Computed values

We ran PW6B95-D3(BJ)//ωB97X-D3(BJ) on the reactant adduct in the vapor-phase ligand-exchange step WH(O)F₃ + AlH₃ → WH₂(O)F₂ + AlH₂F (singlet spin state) (remark: not checked against measurements) and found that its H_rel (298 K, separated reactants as zero) is -109.6 kJ/mol.
We ran PW6B95-D3(BJ)//ωB97X-D3(BJ) on the reactant adduct in the vapor-phase ligand-exchange step HfH₃Cl + AlH₃ → HfH₄ + AlH₂Cl (singlet spin state) (remark: not checked against measurements) and found that its H_rel (298 K, separated reactants as zero) is -190.7 kJ/mol.
We ran ωB97M-V//ωB97X-D3(BJ) on the reactant complex of the gas-phase protolysis Si(CH3)2(N(CH3)2)(OCH3) + CH3OH → Si(CH3)(N(CH3)2)(OCH3)2 + CH4 (singlet spin state) (remark: not checked against measurements) and found that its H_rel (298 K, separated reactants as zero) is -25.3 kJ/mol.
When the reactant complex of the gas-phase ligand exchange TaH3Cp2 + AlCl3 → TaH2Cp2Cl + AlHCl2 (singlet) is calculated with ωB97M-V//ωB97X-D3(BJ) (remark: not checked against measurements), the H_rel (298 K, separated reactants as zero) is -130.9 kJ/mol.
When the reactant complex of the gas-phase ligand exchange Sb(N(CH3)2)3 + Zn(C2H5)2 → Sb(N(CH3)2)2(C2H5) + Zn(N(CH3)2)(C2H5) (singlet spin state) is calculated with ωB97M-V//ωB97X-D3(BJ) (remark: not checked against measurements), the H_rel (298 K, separated reactants as zero) is -55.3 kJ/mol.
We ran PW6B95-D3(BJ)//ωB97X-D3(BJ) on the AlH(CH₃)₂···(CH₃)₂NNH₂ reactant complex on the gas-phase protonolysis pathway to Al(CH₃N(CH₃)NH)(CH₃)₂ + H₂ (singlet spin state) (remark: not checked against measurements) and found that its H_rel (298 K, separated reactants as zero) is -115.1 kJ/mol.
We ran PW6B95-D3(BJ)//ωB97X-D3(BJ) on the bound adduct of Al(N(CH₃)₂)3 and Cl that precedes the gas-phase abstraction to Al(CH₃NCH₂)(N(CH₃)₂)2 + HCl (total electron spin 1/2) (remark: not checked against measurements) and found that its H_rel (298 K, separated reactants as zero) is -280.9 kJ/mol.
We ran ωB97M-V//ωB97X-D3(BJ) on the reactant adduct in the vapor-phase ligand-exchange step Sn(CH₃)Cl₃ + Al(CH₃)₃ → Sn(CH₃)₂Cl₂ + Al(CH₃)₂Cl (singlet spin state) (remark: not checked against measurements) and found that its H_rel (298 K, separated reactants as zero) is -33.4 kJ/mol.
We ran PW6B95-D3(BJ)//ωB97X-D3(BJ) on the product complex of the gas-phase protolysis Ir(hfac)(CO)2 + CH3OH → Ir(CH3O)(CO)2 + Hhfac (singlet; Hhfac: hexafluoroacetylacetone (enol), hfac: hexafluoroacetylacetonate) (remark: not checked against measurements) and found that its H_rel (298 K, separated reactants as zero) is 85.4 kJ/mol.
When the product complex of the gas-phase protolysis Rh(CH2CHCHCH2)Cp + HBr → Rh(CH2CHCHCH2)Br + CpH (singlet spin state) is calculated with ωB97M-V//ωB97X-D3(BJ) (remark: not checked against measurements), the H_rel (298 K, separated reactants as zero) is -28.5 kJ/mol.
When the reactant complex of the gas-phase abstraction Co(acac)2 + O → Co(CH3C(O)CHC(CH2)O)(acac) + OH (sextet; acac: acetylacetonate) is calculated with r2SCAN-D4//ωB97X-D3(BJ) (remark: not checked against measurements), the H_rel (298 K, separated reactants as zero) is -204.4 kJ/mol.
We ran PW6B95-D3(BJ)//ωB97X-D3(BJ) on an intermediate of the gas-phase reaction Si(OCH3)3(CH2CH2CH3) + Si(OH)(OSiH3)3 → Si(OH)(OCH3)2(CH2CH2CH3) + Si(OCH3)(OSiH3)3 (singlet, with both the old and the new bonds; second reactant: a molecular model of a lone silanol; surface modeled: silica) (remark: not checked against measurements) and found that its H_rel (298 K, separated reactants as zero) is 31.6 kJ/mol.
When the reactant complex of the gas-phase abstraction Co(tmeda)Cl2 + O → Co(CH3N(CH2)CH2CH2N(CH3)CH3)Cl2 + OH (quartet; tmeda: tetramethylethylenediamine) is calculated with PBE0-D3(BJ)//ωB97X-D3(BJ) (remark: not checked against measurements), the H_rel (298 K, separated reactants as zero) is -124.9 kJ/mol.
When an intermediate formed when CoCl₂ undergoes gas-phase ligand exchange with AlH(CH₃)₂ to yield CoHCl and Al(CH₃)₂Cl (quartet, with both the old and the new bonds) is calculated with ωB97M-V//ωB97X-D3(BJ) (remark: not checked against measurements), the H_rel (298 K, separated reactants as zero) is -149.5 kJ/mol.
We ran PBE0-D3(BJ)//ωB97X-D3(BJ) on the reactant complex of the gas-phase abstraction MoH2(EtCp)2 + CH3 → MoH2(cyclo[C(CH2CH2)CHCHCHCH])(EtCp) + CH4 (doublet) (remark: not checked against measurements) and found that its H_rel (298 K, separated reactants as zero) is -2.4 kJ/mol.
We ran PBE0-D3(BJ)//ωB97X-D3(BJ) on the reactant adduct in the vapor-phase protolysis step Ta(CH₃O)₃(NH₂)₂ + NH₃ → Ta(CH₃O)₂(NH₂)₃ + CH₃OH (singlet spin state) (remark: not checked against measurements) and found that its H_rel (298 K, separated reactants as zero) is -36.3 kJ/mol.